Simulation summary

monoclinic InAs$_{2}$Se$_{6}$ [C2/c] was studied in r²SCAN, where its bulk modulus B$_{0}$ equals 11 GPa.

triclinic Sn$_{8}$Ge$_{15}$VO$_{48}$ [P1] was studied in r²SCAN, where its bulk modulus B$_{0}$ equals 78 GPa.

Within r²SCAN, cubic Mn$_{2}$VSi [Fm$\bar{3}$m] is found to have a bulk modulus B$_{0}$ of 255 GPa.

trigonal NaGeSbTe$_{3}$ [P3m1] was studied in r²SCAN+rVV10, where its bulk modulus B$_{0}$ equals 37 GPa.

monoclinic Y$_{2}$Cu$_{3}$Si [P2$_{1}$/m] was studied in r²SCAN, where its bulk modulus B$_{0}$ equals 84 GPa.

KPt6TlB2 [P6/mmm] was studied in r²SCAN+rVV10, where its bulk modulus B$_{0}$ equals 175 GPa.

Within r²SCAN+rVV10, monoclinic Y$_{2}$FeCrO$_{6}$ [P2$_{1}$/c] is found to have a bulk modulus B$_{0}$ of 205 GPa.

tetragonal SrGa$_{2}$Al$_{2}$ [I4/mmm] was studied in r²SCAN, where its bulk modulus B$_{0}$ equals 61 GPa.

orthorhombic CdZn$_{2}$S$_{3}$ [Cmc2$_{1}$] was studied in r²SCAN+rVV10, where its bulk modulus B$_{0}$ equals 74 GPa.

triclinic MnMo$_{3}$Sb$_{4}$O$_{4}$F$_{36}$ [P1] was studied in r²SCAN+rVV10, where its bulk modulus B$_{0}$ equals 17 GPa.

monoclinic Zr$_{5}$TaN$_{6}$ [C2/m] was studied in r²SCAN, where its bulk modulus B$_{0}$ equals 277 GPa.

monoclinic Y$_{3}$U$_{2}$O$_{10}$ [C2/m] was studied in r²SCAN+U, where its bulk modulus B$_{0}$ equals 194 GPa.